Calculated properties

| Formula | Case | Method | Remark | Axial ⁴⁷Ti hyperfine coupling b (A∥ = a + 2b) [MHz] |
|---|---|---|---|---|
| 4H-SiC | O-for-C substitution next to a Ti-for-Si substitution (OC–TiSi), 4H polytype, charge +1, spin 1/2, on the hexagonal site of C and the quasi-cubic site of Si, about Cs symmetry, nucleus: Ti with 3 C at 2.00 to 2.14 Å and 1 O at 2.13 Å, part of the defect and with the most spin | r²SCAN on HSE06 geometries | transition-metal guests' couplings missed their lab check; the orbital term is left out, and may be large; in a test radical the isotropic part was over 25% off the all-electron value | 12.1 |
| w-AlN | Ti-for-Al substitution next to a Zn-for-Al substitution (TiAl–ZnAl), charge -1, spin 1/2, about Cs symmetry, nucleus: Ti with 4 N at 1.90 to 2.10 Å, part of the defect and with the most spin | DD-PBE0 on HSE06 geometries | transition-metal guests' couplings missed their lab check; the orbital term is left out, and may be large | 15.9 |